Computed values

We ran r²SCAN on HSE06 geometries on Au$_{\mathrm{Hf}}$ in ordered Hf$_{0.5}$Zr$_{0.5}$O$_{2}$ [Pc, monoclinic] (polar orthorhombic phase, Hf and Zr in alternate (001) planes, charge 0, spin 1/2, about C1 symmetry, nucleus: Zr with 7 O at 2.02 to 2.26 Å, 2.13 Å from the atom with the most spin) (remark: hardly checked against measurements for such a metal; the isotropic part lacks core polarization; in a test radical the isotropic part was over 25% off the all-electron value) and found that its anisotropic component (A∥ − A$_{iso}$)/2 of the ⁹¹Zr hyperfine tensor is 0.21 MHz.
We ran DD-PBE0 on HSE06 geometries on the Si$_{\mathrm{Zr}}$-Y$_{\mathrm{Zr}}$ associate in baddeleyite (ZrO$_{2}$) (charge 0, spin 1/2, about C1 symmetry, nucleus: Zr with 7 O at 2.05 to 2.22 Å, 2.19 Å from the atom with the most spin) (remark: a lower, rearranged state exists; the isotropic part lacks core polarization) and found that its anisotropic component (A∥ − A$_{iso}$)/2 of the ⁹¹Zr hyperfine tensor is -0.89 MHz.